According to r²SCAN, an O atom (bonded to 2 In and 2 Zn; 2.94 Å from the defect) at an O vacancy holding one H (charge -1; as H on metal; the missing O was bonded to 1 In and 3 Zn; nearest metals Zn at 1.9 Å, Zn at 2.0 Å, Zn at 2.1 Å, In at 2.1 Å and Zn at 3.0 Å) in non-crystalline In-Zn oxide of metal composition In:Zn = 1:3 (remark: not checked against measurements; a learned potential made the glass; it may ionize in a larger cell; metals trap two of the electrons, and in HSE06 such forms are almost never as stable as charge +1; without the cell's charged background, about 0.2 eV higher per unit of positive charge; with the core hole its sign may differ) has an initial-state O 1s core-level binding energy shift relative to the O average in the defect-free film of 0.12 eV and an initial-state contribution to the O 1s binding energy shift, referenced to the same atom with no defect present of 0.07 eV.
According to r²SCAN, an O atom (bonded to 1 In, 1 Ga and 1 Zn; 2.97 Å from the defect) at an O vacancy holding one H (charge +1; as H on metal; the missing O was bonded to 3 In and 1 Zn; nearest metals Zn at 2.1 Å, In at 2.1 Å, In at 2.6 Å, In at 2.8 Å and Ga at 3.0 Å) in am-InGaZnO4 (remark: not checked against measurements; a learned potential made the glass; the structure isn't a minimum in HSE06; without the cell's charged background, about 0.2 eV higher per unit of positive charge; with the core hole its sign may differ) has an initial-state O 1s core-level binding energy shift relative to the O average in the defect-free film of 0.20 eV and an initial-state contribution to the O 1s binding energy shift, referenced to the same atom with no defect present of 0.18 eV.